Formula; Space group; System; Method; Remark; Result
Ag6CdAl; P4/mmm; -; DFT-PBEsol; without LO-TO splitting; highest zone-center phonon 210 cm⁻¹
intermetallic ZrPd6Ga; Amm2; +1% equibiaxial strain in (001); HISS; -; density of states within about 0.4 eV of the Fermi level 0.186 states/eV per atom